DFT results

* YGa₄ScN₆ (P3m1): HSE06 (remark: doubtful: it includes the strain energy of another functional's geometry) formation energy -0.82 eV/atom